SiH<sub>3</sub>N(C(CH<sub>3</sub>)(NCH(CH<sub>3</sub>)<sub>2</sub>))(CH(CH<sub>3</sub>)<sub>2</sub>) on the silicon-terminated face of (111)-oriented CoSi<sub>2</sub> | rev-vdW-DF2 | zero-point energy change on adsorption 0.04 eV | net Bader charge on the adsorbate -0.13 e | work function change on adsorption (one adsorbate per 1.49 nm²) -1.33 eV | highest harmonic wavenumber of the adsorbate 3073 cm-1